TaCo2Al (space group Fm-3m), Ir substituting for Co, 1 in 16 | MACE-MPA-0 (machine-learned potential) | substitution energy: -0.42 eV